hybrid DFT (HSE06) predicts that B19 MoPt (uniaxial strain ∥ [001]: -1%) has a density of states within about 0.2 eV of the Fermi level of 0.414 states/eV per atom, a mean Fermi velocity of 5.572 10⁵ m/s, an energy relative to the unstrained cell of 2.199 meV/atom and a uniaxial stress, positive in tension of -4.723 GPa.
DFT (PBEsol) gives CaMg2Cd2 (space group I4/mmm) a density of states within about 0.2 eV of the Fermi level of 0.559 states/eV per atom.
mBEEF predicts that La3ScO (space group Pm-3m) has a density of states within about 0.2 eV of the Fermi level of 0.890 states/eV per atom.
DFT (PBEsol) gives MgYAu4 (space group F-43m) a density of states within about 0.2 eV of the Fermi level of 0.565 states/eV per atom, a shear modulus (Hill average) of 30.50 GPa, a Young's modulus (Hill average) of 84.49 GPa, an elastic constant C11 of 147.9 GPa, an elastic constant C12 of 110.0 GPa and an elastic constant C44 of 42.01 GPa.
LAK predicts that rock-salt lanthanum monoxide (-3% (001) biaxial strain) has a density of states within about 0.2 eV of the Fermi level of 0.492 states/eV per atom, a mean Fermi velocity of 7.198 10⁵ m/s, an energy relative to the unstrained cell of 29.58 meV/atom and a mean in-plane stress, positive in tension of -9.764 GPa.
DFT (PBEsol) predicts that CaMgIn (space group P4/nmm) has a density of states within about 0.2 eV of the Fermi level of 0.445 states/eV per atom.
rSCAN gives epsilon-titanium monoxide (-2.4% (10-10) biaxial strain) a density of states within about 0.2 eV of the Fermi level of 0.112 states/eV per atom.
DFT (PBEsol) gives LiSnP (space group R-3m) a density of states within about 0.2 eV of the Fermi level of 0.105 states/eV per atom.